First-principles data

Compound; Symmetry; Case; Functional; Remark; Result
WV3Zr2; No. 166; -; PBEsol; -; density of states N(E) averaged over approximately EF ± 0.4 eV 1.380 states/eV per atom
AgSO4; No. 2; neutral O vacancy (site 2 of 4), 36-atom simulation cell; r2SCAN+D3(BJ); -; density of states N(E) averaged over approximately EF ± 0.4 eV 0.282 states/eV per atom
CuCo6Ti5; No. 12; neutral Ti vacancy (site 1 of 3), 24-atom simulation cell; r2SCAN; -; density of states N(E) averaged over approximately EF ± 0.4 eV 0.622 states/eV per atom
Ag3PdLa4; No. 25; -; r2SCAN; -; density of states N(E) averaged over approximately EF ± 0.4 eV 0.929 states/eV per atom
Mn6GeSi; Pm-3; -; HISS; doubtful: the result may owe much to the strain of another method's geometry; "density of states N(E) averaged over approximately EF ± 0.4 eV 0.337 states/eV per atom; spin polarization near the Fermi level -57.05 %; largest local spin magnetic moment μ_spin 3.726 μ_B"
Fe2Mn3Si3; No. 193; Bi dopant on a Si site, 8.33% Bi doping; r2SCAN; -; "density of states N(E) averaged over approximately EF ± 0.4 eV 0.486 states/eV per atom; spin polarization near the Fermi level -34.69 %; net spin magnetization integrated over the cell 52.98 μ_B; largest local spin magnetic moment μ_spin 3.492 μ_B"
VMo3Se8; No. 25; neutral Mo vacancy (site 3 of 3), 24-atom simulation cell; HSE06; doubtful: the cells may be in different spin or electronic states, so their differences needn't come from the stated change; density of states N(E) averaged over approximately EF ± 0.4 eV 0.438 states/eV per atom
A15 Mo3Ge; No. 223; Mg dopant on a Ge site, on 1 of 8 sublattice sites; r2SCAN; -; density of states N(E) averaged over approximately EF ± 0.4 eV 0.480 states/eV per atom
SnPd4Ba2Sb3; No. 115; neutral Sb vacancy (5-fold site), 30-atom simulation cell; rev-vdW-DF2; -; density of states N(E) averaged over approximately EF ± 0.4 eV 0.478 states/eV per atom
Nb2ZrN3; No. 155; -; PBEsol; -; density of states N(E) averaged over approximately EF ± 0.4 eV 0.333 states/eV per atom
Pt2Ti2S3Se5; No. 6; As dopant on a S site (site 3 of 3), on 1 of 6 sublattice sites; r2SCAN+D3(BJ); -; density of states N(E) averaged over approximately EF ± 0.4 eV 0.329 states/eV per atom
SnTi3; No. 59; -; LAK; -; density of states N(E) averaged over approximately EF ± 0.4 eV 0.991 states/eV per atom
CoIn8; P31m; neutral In vacancy (next to 9 In), 27-atom cell; HSE06; -; density of states N(E) averaged over approximately EF ± 0.4 eV 0.445 states/eV per atom
Ti3Si5Ge; No. 5; -; r2SCAN; -; "density of states N(E) averaged over approximately EF ± 0.4 eV 0.389 states/eV per atom; enthalpy of mixing ΔH_mix from the P6222 end members TiSi2 and TiGe2 12.41 meV/atom"
Ga2PdY3Mg3; No. 157; neutral Y interstitial, 27-atom simulation cell; PBEsol; doubtful: a label or description may not fit the structure that was computed; density of states N(E) averaged over approximately EF ± 0.4 eV 0.570 states/eV per atom
Mo15Si2Sb10; C2/m; far pair; HSE06; -; density of states N(E) averaged over approximately EF ± 0.4 eV 0.380 states/eV per atom
ordered Sr4As0.5P2.5; No. 82; neutral H in an interstitial position, 28-atom simulation cell; HSEsol; -; density of states N(E) averaged over approximately EF ± 0.4 eV 0.612 states/eV per atom
SnPbS2; No. 156; neutral H in an interstitial position, 36-atom simulation cell; rVV10; -; density of states N(E) averaged over approximately EF ± 0.4 eV 0.179 states/eV per atom
YPt4GaAl2; R-3m; Pb substituting for Ga, 1 in 4; r2SCAN; -; density of states N(E) averaged over approximately EF ± 0.4 eV 0.247 states/eV per atom
AlZnMg6; No. 12; neutral Mg vacancy (next to 2 Al, 8 Mg and 2 Zn), 32-atom simulation cell; HSE06; -; density of states N(E) averaged over approximately EF ± 0.4 eV 0.315 states/eV per atom
Zn8RhMg3; No. 8; neutral Zn vacancy (site 3 of 4), 36-atom simulation cell; PBEsol; doubtful: a label or description may not fit the structure that was computed; density of states N(E) averaged over approximately EF ± 0.4 eV 0.272 states/eV per atom
Ga3Pt4YLa2; No. 21; neutral Y-on-La antisite, 30-atom simulation cell; rev-vdW-DF2; -; density of states N(E) averaged over approximately EF ± 0.4 eV 0.617 states/eV per atom
Pd4Pt2Y2B; No. 139; neutral Pd vacancy, 36-atom simulation cell; PBEsol; -; density of states N(E) averaged over approximately EF ± 0.4 eV 0.345 states/eV per atom
HfZr2Ti3N6; P2/m; neutral C interstitial, 24-atom cell; HSE06; -; density of states N(E) averaged over approximately EF ± 0.4 eV 0.284 states/eV per atom